DFT results

Calculations on LaNO₂Ti (I2₁2₁2₁) with r2SCAN meta-GGA yield a volumetric mass density of 6.29 g cm⁻³, an energy above the convex hull of competing phases of -17 meV per atom and a cohesive energy per atom of 6.81 eV atom⁻¹. Calculations on Cs3Ag3P2 (R-3m) with r2SCAN meta-GGA yield a volumetric mass density of 5.11 g cm⁻³, an energy above the convex hull of competing phases of -54 meV per atom and a cohesive energy per atom of 2.59 eV atom⁻¹. Calculations on the rubidium manganese chloride Rb₂MnCl₄ (P2₁/m) with GGA-PBE yield a volumetric mass density of 2.53 g cm⁻³, an energy above the convex hull of competing phases of -10 meV per atom and a cohesive energy per atom of 3.25 eV atom⁻¹. In experiments on Rb2MnCl4 (K2NiF4 type, I4/mmm), the density is 2.96 g/cm³ (pycnometry). With r2SCAN meta-GGA, we obtain for intermetallic ThSn₂ (Cmcm) a volumetric mass density of 9.09 g cm⁻³, an energy above the convex hull of competing phases of -54 meV per atom, a cohesive energy per atom of 4.74 eV atom⁻¹ and a total DOS at the Fermi energy of 0.35 per eV per atom. With r2SCAN meta-GGA, we obtain for the yttrium tantalum carbide YTa₃C₄ (P4/mmm) a volumetric mass density of 11.73 g cm⁻³, a cohesive energy per atom of 7.84 eV atom⁻¹ and a total DOS at the Fermi energy of 0.22 per eV per atom. Calculations on the sodium strontium iridium oxide NaSr₃IrO₆ (R-3c) with r2SCAN meta-GGA yield a volumetric mass density of 6.17 g cm⁻³, an energy above the convex hull of competing phases of -66 meV per atom, a cohesive energy per atom of 5.10 eV atom⁻¹ and a total DOS at the Fermi energy of 0.09 per eV per atom. With r2SCAN meta-GGA, we obtain for intermetallic Li₂AgBi (F-43m) a volumetric mass density of 7.01 g cm⁻³, an energy above the convex hull of competing phases of 31 meV per atom, a cohesive energy per atom of 2.47 eV atom⁻¹ and a total DOS at the Fermi energy of 0.008 per eV per atom. Calculations on Al₂NaPS₆ (I4/mcm) with r2SCAN meta-GGA yield a volumetric mass density of 1.95 g cm⁻³ and a cohesive energy per atom of 3.92 eV atom⁻¹. With r2SCAN+rVV10, we obtain for the barium manganese oxide BaMnO₂ (P4/mmm) a volumetric mass density of 6.18 g cm⁻³, an energy above the convex hull of competing phases of 56 meV per atom, a cohesive energy per atom of 5.27 eV atom⁻¹ and a total DOS at the Fermi energy of 0.17 per eV per atom. Calculations on Rh2TiAl (Fm-3m) with r2SCAN meta-GGA yield a volumetric mass density of 8.31 g cm⁻³, an energy above the convex hull of competing phases of 18 meV per atom, a cohesive energy per atom of 5.85 eV atom⁻¹ and a total DOS at the Fermi energy of 0.72 per eV per atom. With GGA-PBEsol, we obtain for the titanium selenide TiSe (P6₃/mmc) a volumetric mass density of 6.39 g cm⁻³ and a total DOS at the Fermi energy of 0.63 per eV per atom. With r2SCAN+U, we obtain for the rubidium copper chromium fluoride RbCuCrF₆ (I-4m2) a volumetric mass density of 4.10 g cm⁻³. With r2SCAN meta-GGA, we obtain for B₂CGdNi₂ (I4/mmm) a volumetric mass density of 7.84 g cm⁻³, an energy above the convex hull of competing phases of -38 meV per atom, a cohesive energy per atom of 6.08 eV atom⁻¹ and a total DOS at the Fermi energy of 0.41 per eV per atom. With r2SCAN meta-GGA, we obtain for the lithium zinc oxide Li₂ZnO₂ (Pbcn) a volumetric mass density of 3.91 g cm⁻³, an energy above the convex hull of competing phases of 69 meV per atom and a cohesive energy per atom of 3.86 eV atom⁻¹. Calculations on C₆H₄O₄S₂ (P1) with r2SCAN+D4 yield a volumetric mass density of 1.62 g cm⁻³ and an energy above the convex hull of competing phases of 188 meV per atom. Calculations on Cu4FeS12 (P2/m) with GGA-PBE yield a volumetric mass density of 4.00 g cm⁻³, an energy above the convex hull of competing phases of 84 meV per atom, a cohesive energy per atom of 3.38 eV atom⁻¹ and a total DOS at the Fermi energy of 0.61 per eV per atom.